* Sn2Mo2S7Se [P3m1], +1.5% uniaxial strain along [11-20]: PBE+D3(BJ) lattice constant a 3.369 Å, lattice constant c 24.06 Å, density 5.094 g/cm³, mean distance to the nearest neighbour 2.505 Å, shortest distance from Mo to its first shell of neighbours 2.448 Å, longest distance from Mo to its first shell of neighbours 2.467 Å
* scandium aluminate [#8], under uniaxial strain of -2.4% in the [100] direction: DFT-r2SCAN lattice constant a 11.45 Å, lattice constant b 3.037 Å, lattice constant c 6.363 Å, density 3.747 g/cm³, mean distance to the nearest neighbour 1.887 Å, shortest distance from Al to its first shell of neighbours 1.781 Å [experimental value: unstrained ScAlO3 (perovskite, Pnma): density = 4.28 g/cm³]